- ScGe2 (Cmcm): PBEsol (remark: not checked against measurements) a-axis ρ₀λ figure of merit in the constant-mean-free-path approximation 13.3 ×10⁻¹⁶ Ω m², ρ₀λ product along b (constant mean free path approximation) 16.7 ×10⁻¹⁶ Ω m², ρ₀λ product along c (constant mean free path approximation) 9.52 ×10⁻¹⁶ Ω m², orientation-averaged ρ₀λ figure of merit in the constant-mean-free-path approximation 12.5 ×10⁻¹⁶ Ω m²
- Heusler InAg2Sc, crystal structure from r2SCAN: LAK resistivity–mean free path product, constant-λ approximation 16.7 ×10⁻¹⁶ Ω m²
- Heusler InTiCu2 (Fm-3m), crystal structure from r2SCAN: LAK resistivity–mean free path product, constant-λ approximation 12.4 ×10⁻¹⁶ Ω m²
- Bi2CuZr6 (P-62m), crystal structure from r2SCAN: HSE06 a-axis ρ₀λ figure of merit in the constant-mean-free-path approximation 49.5 ×10⁻¹⁶ Ω m², ρ₀λ product along c (constant mean free path approximation) 8.67 ×10⁻¹⁶ Ω m², resistivity scaling figure of merit ρλ (constant-λ approximation, from orientation-averaged σ) 19.3 ×10⁻¹⁶ Ω m²
- YZnGe (P63/mmc), r2SCAN structure: LAK a-axis ρ₀λ figure of merit in the constant-mean-free-path approximation 34.1 ×10⁻¹⁶ Ω m², ρ₀λ product along c (constant mean free path approximation) 55.4 ×10⁻¹⁶ Ω m², resistivity scaling figure of merit ρλ (constant-λ approximation, from orientation-averaged σ) 39.1 ×10⁻¹⁶ Ω m²
- L21 AlVNi2, crystal structure from r2SCAN: r2SCAN (remark: the lattice has imaginary phonons at 295 K in one or more functionals) resistivity–mean free path product, constant-λ approximation 11.1 ×10⁻¹⁶ Ω m²
- RhSi (P21/c), r2SCAN structure, axes a < b < c: PBEsol resistivity scaling figure of merit ρλ (constant-λ approximation, from orientation-averaged σ) 92.6 ×10⁻¹⁶ Ω m²
- Ga5Rh3 (P-1), r²SCAN geometry, a < b < c setting: r2SCAN + spin-orbit coupling resistivity scaling figure of merit ρλ (constant-λ approximation, from orientation-averaged σ) 47.7 ×10⁻¹⁶ Ω m²